DFT results

Crystal & Space group & Case & Theory & Cell volume per atom [Å³ per atom] \\
\hline
PbBi2TiO6 & R32 & at 6 GPa & LDA & 14.7 \\